First-principles data

When V_O in a-In-Zn-O (In:Zn = 1:1) is calculated with HSE06 (relaxed in HSE06) (remark: a learned potential made the glass; not checked against measurements), the standard deviation over samples of the barrier to long-range migration out of the deepest site, charge state +2 is 0.15 eV.
When a substrate-free HfO<sub>2</sub> film with a thickness of 6 cation layers, cut parallel to the (001) plane of the polar Pca21 crystal (polar axis along c, uptake of 2 HF per face per 26 Å² cell, face polarity as cut) is calculated with one-shot HSE06 on r2SCAN+rVV10 orbitals and geometries (remark: not checked against measurements), the ΔE<sub>bulk</sub> of the parent phase relative to the m-phase (P21/c) is 71.9 meV per cation.
We ran r2SCAN on Si at the Cu(111)/α-quartz SiO<sub>2</sub>(0001) coincidence interface with O-terminated SiO<sub>2</sub> (one solute atom per 0.66 nm², with SiO<sub>2</sub> strained 2.8% and 2.8% to fit a 4:1 surface-cell match at 0° rotation) (remark: not checked against measurements; an idealized interface, with no sites tried inside the SiO2; the conductor would break within itself first; the bare oxygen-rich face may have a lower form) and found that its surface segregation energy, substitutional solute in bulk Cu to the Cu fracture surface, negative if bound is -0.43 eV.
When the gas-phase reaction BiEt3 → BiEt2 + Et is calculated with PBE0-D3(BJ) (remark: not checked against measurements), the BDE at 298 K is 193.5 kJ mol⁻¹ and the ΔS of reaction at T = 298 K and p = 1 bar is 195 J/(mol K).
When electron-impact cracking of PFBr<sub>2</sub> gas to PFBr⁺ + Br + 2e⁻ is calculated with CCSD(T)//ωB97X-D3(BJ) (remark: not checked against measurements), the thermochemical onset at 0 K is 11.29 eV.
When the second transition state in the aqueous cleavage of the Si-N bond of Si(OH)3-N(SiH3)2 (a cluster model of silicon nitride) by water (3 further explicit waters, in pure water, associative path; at this point: H transfer) is calculated with ωB97M-V/SMD//B3LYP-D4, the Si(central)–N(leaving) Wiberg index is 0.55, the intrinsic atomic orbital (IAO) charge on the Si center is 1.83 e and the IAO charge on the leaving N is -1.23 e.
When a substrate-free ZrO<sub>2</sub> film with a thickness of 8 cation layers, cut parallel to the (110) plane of the polar Pca21 crystal (polar direction c, strained -3% along both in-plane directions, no surface passivation) is calculated with r2SCAN+rVV10 (remark: not checked against measurements; it may have no barrier to the lower form; only metastable), the ⟨q<sub>Bader</sub>⟩ of cations in cation layer 1 (numbered from the higher-E<sub>vac</sub> side) is 2.61 e, the ⟨q<sub>Bader</sub>⟩ of cations in cation layer 2 (numbered from the higher-E<sub>vac</sub> side) is 2.65 e, the ⟨q<sub>Bader</sub>⟩ of cations in cation layer 3 (numbered from the higher-E<sub>vac</sub> side) is 2.68 e, the ⟨q<sub>Bader</sub>⟩ of cations in cation layer 4 (numbered from the higher-E<sub>vac</sub> side) is 2.68 e, the ⟨q<sub>Bader</sub>⟩ of cations in cation layer 5 (numbered from the higher-E<sub>vac</sub> side) is 2.67 e and the ⟨q<sub>Bader</sub>⟩ of cations in cation layer 6 (numbered from the higher-E<sub>vac</sub> side) is 2.68 e.
When a Si substitutional on Ga neighboring an O vacancy (SiGa–VO) in indium gallium zinc oxide (InGaZnO<sub>4</sub>) in P2/m, #10 (ordered-cation cell, O site, neighbours 1 Ga + 3 In, d<sub>avg</sub> = 2.15 Å, M = 1 μB (q = +2), M = 0 μB (q = +1), metastable at q = +1) is calculated with DD-r2SCAN (remark: one charge is never the lowest (negative U); the pair isn't bound at some charges; such values missed their lab check), the relaxation energy in charge state +2, from the equilibrium geometry of charge state +1 is 1.04 eV, the Huang–Rhys factor S for relaxation in charge state +2 from the geometry of charge state +1 is 43, the ħω_eff, charge state q = +2, along the +2/+1 configuration coordinate is 20 meV, the relaxation energy in charge state +1, from the equilibrium geometry of charge state +2 is 0.73 eV, the Huang–Rhys factor S for relaxation in charge state +1 from the geometry of charge state +2 is 26 and the ħω_eff, charge state q = +1, along the +2/+1 configuration coordinate is 21 meV.
When the gas-phase dissociative ionization e⁻ + Zr(OtBu) → Zr + OtBu⁺ (rearranged) + 2 e⁻ is calculated with CCSD(T)//ωB97X-D3(BJ) (remark: not checked against measurements; an atom's spin-orbit lowering may be too small), the thermochemical onset at 0 K is 11.04 eV.
We ran transition-state theory on rev-vdW-DF2//r2SCAN+rVV10 on the reaction Mo(C6H6)2 → Mo(C6H6)* + C6H6 at a full inhibitor layer of aniline (bound by aniline + OH* → C6H6N* + H2O; 4.5 per nm²) on amorphous Al<sub>2</sub>O<sub>3</sub> with 7.2×10¹⁴ OH/cm² (1.11 nm² supercell, gas pressure 10 Pa) (remark: not checked against measurements; a structure isn't fully relaxed; a surface atom is drawn up, over an unknown barrier; from a constrained structure, not a true saddle; one patch of a glass that a learned potential made; the final products' energy is unknown; the slab has a lower form; with estimated vibrations) and found that its log10 of net reaction events per site per second at 150 °C, disregarding competing reactions is -107.0, its log10 of net reaction events per site per second at 250 °C, disregarding competing reactions is -86.4 and its log10 of net reaction events per site per second at 350 °C, disregarding competing reactions is -72.4.
When an In atom (bonded to 6 O; to 5 O without the defect; 2.32 Å from the defect) at an O vacancy (charge +2; the missing O was bonded to 4 In; nearest metals In at 2.1 Å, In at 2.2 Å, In at 2.3 Å, In at 2.3 Å and In at 3.4 Å) in amorphous In-Zn-O with In:Zn = 5:1 is calculated with r2SCAN (remark: such values missed their lab check, which had only other elements; a learned potential made the glass; includes a lasting rearrangement of the glass), the C_Q (e²qQ/h) of ¹¹⁵In is 279 MHz and the quadrupolar asymmetry parameter η<sub>Q</sub> is 0.18.
When the dissociation of adsorbed SiH<sub>4</sub> into adsorbed SiH<sub>3</sub> and H on Br-precovered Mo(110) (6.2 Br atoms per nm²) (supercell area of 1.12 nm²) is calculated with optB88-vdW//rev-vdW-DF2 (remark: the same calculation in rev-vdW-DF2 missed its lab check on clean surfaces' barriers; an adsorbed state may be short-lived; it may split as it lands), the E<sub>a</sub> from the adsorbed reactant is 0.08 eV.
When gaseous AsH2(OH)⁺ (doublet, cation of: hydroxyarsine) is calculated with ωB97X-D3(BJ), the Hirshfeld charge of the arsenic atom is 0.70 e, the net Hirshfeld charge on each monatomic H ligand of the central As is 0.10 e, the Hirshfeld charge on the OH ligand is 0.09 e, the Hirshfeld spin population on the As atom is 0.67, the Hirshfeld N<sub>α</sub> − N<sub>β</sub> for each terminal H on the central As is 0.08 and the integrated spin density on the OH ligand (Hirshfeld partitioning) is 0.20.
We ran spin-polarized r2SCAN+rVV10 on geometries relaxed without spin on a shorted capacitor of polar (Pca21) ZrO2 (111) between Ti(0001) electrodes (6 cation planes thick, hcp Ti strained to fit the film, single domain, polarization counted from cubic fluorite) (remark: the same calculation in r2SCAN+rVV10 missed its lab check; the electrode is strained by up to 7.4%; an electrode reconstructed; an interface reacted; includes any change in the interface's bonding) and found that its ΔΦ<sub>B</sub> for electrons (P away from electrode − P toward electrode) is -0.11 eV.
We ran LDA on r2SCAN+rVV10 geometries on a proton bound to O at the head-to-tail 90° domain wall on (011) in polar orthorhombic (Pca21) HfO2 (a twin that exchanges b and c, by the operation (a,c,b), charge +1, defect at (0.25, 0.75, 0.25) of the non-polar parent's cell, O site 3-fold in one domain and 4-fold in the other, one defect per 74 Å² of wall, wall moving with oxygen staying in its cation tetrahedron) (remark: not checked against measurements) and found that its DW migration barrier, defect-free, same wall area is 0.088 eV.
When a Zn atom (bonded to 4 O at 1.95 to 2.06 Å) in amorphous In-Ga-Zn oxide (In:Ga:Zn = 1:1:2) (defect-free, quenched sample 4) is calculated with HSE06 on r2SCAN geometries (remark: such values missed their lab check; a learned potential made the glass), the ⁶⁷Zn quadrupole coupling C_Q (eQV_zz/h) is -13.1 MHz.
When a freestanding 0.84 nm thick membrane with (0001) surface orientation, made of vanadium disilicide (VSi<sub>2</sub>) in P6<sub>2</sub>22, #180 (4 ML thick) is calculated with r2SCAN (remark: magnetic here, unlike the bulk, perhaps spuriously), the geometry-optimised interlayer separation (layers 1 and 2 from the top) is 2.125 Å, the geometry-optimised interlayer separation (layers 2 and 3 from the top) is 2.115 Å and the geometry-optimised interlayer separation (layers 3 and 4 from the top) is 2.125 Å.
We ran r2SCAN+rVV10 on Fe on W's site beside a vacancy of S in free-standing monolayer 2H-WS2 (remark: such values missed their lab check) and found that its transition level ε(+/0) measured from the VBM is 0.14 eV, its transition level ε(+/0) measured down from the CBM is 1.83 eV, its (+1/0) charge transition level relative to the vacuum level is -5.81 eV, its transition level ε(0/−) measured from the VBM is 1.38 eV, its transition level ε(0/−) measured down from the CBM is 0.59 eV and its (0/-1) charge transition level relative to the vacuum level is -4.57 eV.
We ran LAK on an O vacancy in a sandwich of monoclinic HfO<sub>2</sub>(010) between Pt(111) electrodes (2.1 Å from the outermost atomic plane of the electrode at interface 2, coordinated by 3 Hf and 1 Pt, 9.4×10¹³ cm⁻²) (remark: one site in one model; run without spin; not checked against measurements) and found that its ΔE<sub>f</sub> at the gate-electrode Fermi level, O<sub>2</sub> molecules as reference is 2.57 eV, its E<sub>scav</sub>(O), this site → interstitial in the electrode interior (negative = exothermic) is 3.83 eV and its O transfer energy from this site to the nearer interface (negative = favourable) is 0.08 eV.
We ran LAK on r2SCAN geometries on a Ga atom (bonded to 4 O; 3.49 Å from the defect) at an O vacancy (charge +2; the missing O was bonded to 1 Ga and 2 Zn; nearest metals Ga at 2.3 Å, Zn at 2.9 Å, Ga at 2.9 Å, Zn at 2.9 Å and Ga at 3.3 Å) in amorphous Ga-Zn oxide (Ga:Zn = 5:1) (remark: such values missed their lab check; a learned potential made the glass) and found that its ⁷¹Ga quadrupolar coupling constant C_Q is 13.0 MHz.
We ran r2SCAN+rVV10 on the HfSe<sub>2</sub>/HfSe<sub>2</sub> bilayer in AbC CbA registry with the top layer rotated in plane by 180° (at 8 GPa vertical pressure, sites listed from the bottom up, capitals for anions) (remark: not checked against measurements) and found that its H − H(AbC AcB) is 353.86 meV per unit cell and its interlayer spacing d (between the facing atomic planes) is 3.096 Å.
When the gas-phase dissociative ionization e⁻ + Si(nBu)F3 → SiF3⁺ + nBu + 2 e⁻ is calculated with B2GP-PLYP-D3(BJ)//ωB97X-D3(BJ) (remark: not checked against measurements), the thermochemical onset at 0 K is 13.25 eV.
When a Na substitutional on Ga (NaGa) in β-gallia (q = -2 defect at the Ga(oct) position) is calculated with HSE06, the sodium–oxygen separation for the 5th to 6th closest neighbouring oxygen atoms is 2.28 Å and the bond-stretching force constant k between Na and its 5th through 6th closest O atoms is 1.6 eV/Å².
When the etch step HF(g) → F (on 1 Ti) + H (on 1 Si) (HF breaking its H-F bond) on bare C54-TiSi2(001) (1.57 nm² cell) is calculated with RPBE//r2SCAN+rVV10 (remark: not checked against measurements; a barrierless path may exist; the surface is metastable, as it has a lower form), the reaction barrier with respect to the adsorbed reactant is 0.05 eV, the transition state energy with respect to the separated reactants is -0.27 eV and the backward reaction barrier is 1.43 eV.
We ran r2SCAN+rVV10 on cation-vacancy-compensated O-doped zinc blende Ga<sub>0.75</sub>Sc<sub>0.25</sub>N (O on 12.5% of anion sites, vacancies on 4.17% of cation sites) (no applied stress, one SQS realization with cell contents Ga<sub>34</sub>Sc<sub>12</sub>N<sub>42</sub>O<sub>6</sub>) and found that its cell volume normalized per cation site is 24.01 Å³.
We ran ωB97M-V//ωB97X-D3(BJ) on the O⁻ + SbCl<sub>3</sub> dissociation channel of isolated SbOCl<sub>3</sub>⁻ (remark: not checked against measurements; unsure, as CCSD(T) disagrees) and found that its energy change on dissociation at 0 K is 3.77 eV.
When the reaction Si-O + H2O → Si-OH + H-O of one molecule with one Si-O bond in amorphous phase of Hf<sub>2</sub>Si<sub>2</sub>O<sub>5</sub>N<sub>2</sub> (one Si–O bond (1.64 Å) chosen for a low-lying TS, with 3 O and 1 N around the attacked Si, and 1 Si and 2 Hf around the leaving O, whose other bonds lie at 90° and 138° to it) is calculated with r2SCAN+rVV10 (remark: not checked against measurements; a learned potential made the glass; other bonds change too; the search is unsure in glasses with a metal), the energy of the pre-reaction complex relative to the gas-phase molecule and the bare glass is -0.89 eV.
When the reaction H2(g) + Cl* → H* + HCl(g) (exchange with a surface group; the two bonds swap partners) at a surface Si atom that is rebonded to a step on Cl-terminated Si(001)-(2×1) with rebonded SB steps (4.73 nm² supercell) is calculated with ωB97M-V//r2SCAN+rVV10 (remark: not checked against measurements), the energy of adsorption before reaction, with negative values for bound states is -0.14 eV, the overall reaction energy, from separated reactants to separated products is 0.71 eV and the reaction energy from separated reactants to adsorbed products, before desorption is 0.72 eV.
We ran ωB97M-V/SMD//B3LYP-D4 with 12 explicit outer waters on [InCl<sub>4</sub>(H<sub>2</sub>O)<sub>2</sub>]- (solvent: water) (octahedrally coordinated, singlet spin state) and found that its total IAO charge on the outer water molecules is 0.00 e.
We ran HSE06 on r2SCAN geometries on ZnO (hexagonal, P63mc) with 2.78% Sr occupancy on the Zn site (1.2×10²¹ cm⁻³) (regularly spaced neutral dopants, constrained to the pristine r2SCAN cell, no SO coupling) (remark: not checked against measurements) and found that its conduction-band velocity normalised to the undoped value, after correction for supercell folding, at the energy to which one electron per dopant would fill the band is 1, its conduction-band unfolding weight at the nominal Fermi energy for one electron per impurity is 95 %, its projection of the conduction band onto Sr atoms at the Fermi energy for one electron per dopant atom is 0.5 % and its pre-doping CB weight on the replaced atom at E<sub>F</sub> for 1 e⁻ per dopant is 1.3 %.
We ran detailed balance with unit sticking on optB88-vdW//rev-vdW-DF2 on WOCl3 adsorbed on W(110) (remark: the same calculation in rev-vdW-DF2 missed its lab check on binding energies) and found that its log10(k<sub>d</sub>/s⁻¹) for desorption at 200 °C is -33.2, its log10(k<sub>d</sub>/s⁻¹) for desorption at 300 °C is -24.1 and its log10(k<sub>d</sub>/s⁻¹) for desorption at 400 °C is -17.7.
We ran PBEsol on the band of the S-C stretch of CH2 bonded to C and S (mixed with the skeletal bend at CH2 bonded to C and S; one mode per cell) at the reacting site after the step EtSH → SEt* + H* (EtSH dissociates at a bond to H) on pristine Cu(111) slab (0.9 nm² surface cell) (remark: the product may have lower forms) and found that its average length of the stretching bonds is 1.851 Å.